DFT results

crystal; system; method; remark; ΔH(298 K) relative to separated reactants [kJ mol⁻¹]
pre-reaction complex of the gas-phase ligand exchange ReCl5 + AlI3 → ReCl4I + AlClI2; triplet spin state; PW6B95-D3(BJ)//ωB97X-D3(BJ); "not checked against measurements; strong spin-orbit coupling is left out"; -65.3
intermediate of the gas-phase reaction Hf(CH3O)3Cp + cyclo[NHSiH2NHSiH2] → Hf(NHSiH2NHSiH2OCH3)(CH3O)2Cp; "singlet, with both the old and the new bonds, off the path; second reactant: a molecular model of a silazane ring of two Si; surface modeled: silicon nitride"; r2SCAN-D4//ωB97X-D3(BJ); "not checked against measurements; a structure keeps a stray imaginary mode"; -85.8
pre-reaction complex of the gas-phase ligand exchange AlH(CH3)Cl + AlH3 → AlH2Cl + AlH2(CH3); singlet spin state; PBE0-D3(BJ)//ωB97X-D3(BJ); not checked against measurements; -142.3
an intermediate of the gas-phase ligand exchange Rh(MeCp)(chd) + AlCl3 → Rh(chd)Cl + Al(MeCp)Cl2; "singlet, with both the old and the new bonds; chd: 1,3-cyclohexadiene"; ωB97M-V//ωB97X-D3(BJ); not checked against measurements; -43.6
the reactant complex of the gas-phase protolysis MoOCl3 + (CH3)3CNH2 → MoO((CH3)3CNH)Cl2 + HCl; doublet; ωB97M-V//ωB97X-D3(BJ); not checked against measurements; -149.7
encounter complex of In(CH3)3 and CH3C(O)OH in the gas-phase protolysis yielding In(CH3C(O)O)(CH3)2 and CH4; singlet spin state; PBE0-D3(BJ)//ωB97X-D3(BJ); not checked against measurements; -51.9
the product complex of the gas-phase ligand exchange Sb(N(CH3)2)3 + AlCl3 → Sb(N(CH3)2)2Cl + Al(N(CH3)2)Cl2; singlet; ωB97M-V//ωB97X-D3(BJ); not checked against measurements; -202.5
reactant complex of the gas-phase abstraction Al(CH3CH(CH3)O)(CH3)2 + F → Al(CH3CH(CH2)O)(CH3)2 + HF; doublet spin state; PBE0-D3(BJ)//ωB97X-D3(BJ); not checked against measurements; -340.9
the reactant complex of the gas-phase ligand exchange Mo((CH3)3CN)2(N(CH3)2)2 + SiH2Cl2 → Mo((CH3)3CN)2(N(CH3)2)Cl + SiH2ClN(CH3)2; singlet; ωB97M-V//ωB97X-D3(BJ); not checked against measurements; -36.6
product complex of the gas-phase ligand exchange Ta((CH3)3CN)(N(CH3)2)3 + Al(CH3)2Cl → Ta((CH3)3CN)(N(CH3)2)2Cl + Al(N(CH3)2)(CH3)2; singlet spin state; PW6B95-D3(BJ)//ωB97X-D3(BJ); not checked against measurements; -197.6
product adduct in the gas-phase ligand-exchange reaction of InH2F with BH3 to give InH3 and BH2F; singlet spin state; PBE0-D3(BJ)//ωB97X-D3(BJ); not checked against measurements; -136.0
the reactant complex of the gas-phase protolysis Pt(CH3)(NH2)2Cp + NH3 → Pt(NH2)3Cp + CH4; singlet; r2SCAN-D4//ωB97X-D3(BJ); not checked against measurements; -48.3